| Crystal | Space group | Functional | Result |
|---|---|---|---|
| Ba₃Cu₂Cd₂As₄ | No. 164 | MVS | hole effective mass (harmonic mean over directions) 0.221 m_e |
| Y₂RuFeZn | No. 44 | PBEsol | B_0 99 GPa |